r2SCAN predicts that NdNiO2 [P4/mmm] (remark: 4f moments left out) has an increase in the magnetic moments when the cell volume grows by 1% of 0.37 %.